Simulation summary

With r²SCAN+rVV10, we obtain for an unsupported (101) nanosheet comprising 6 cationic layers of t-ZrO2 (P42/nmc) (indexed on a 3.6 × 3.6 × 5.2 Å cell, bare, doped with 1 Al for Zr and 1 interstitial H per 45 Å² cell, dopants in the middle layers) (remark: not checked against measurements; the doped film is only metastable) an average bond-vector change from doping in the 1-from-surface cation layer, both-face mean of 0.11 Å, an average bond-vector change from doping in the 2-from-surface cation layer, both-face mean of 0.09 Å and an average bond-vector change from doping in the 3-from-surface cation layer, both-face mean of 0.22 Å.

Calculations on a Cl interstitial defect in tantalum aluminum carbide Ta2AlC [#194] (p(Cl2) = 1 bar, compound formation neglected) with PBEsol on rescaled r²SCAN geometries (remark: not checked against measurements) yield a log10 of the chlorine solubility (atoms per host atom) at 100 °C of -31.8, a log10 of the chlorine solubility (atoms per host atom) at 400 °C of -20.0 and a log10 of the chlorine solubility (atoms per host atom) at 800 °C of -14.5.